{"compound": "KBa23Co7O36(NO4)", "space_group": "C2, monoclinic", "method": "r2SCAN+U", "net magnetization [μ_B/atom]": 0.07}
{"compound": "PdSn4", "space_group": "P3121", "method": "r2SCAN", "modulus of elasticity in shear [GPa]": 24, "Young's modulus [GPa]": 64}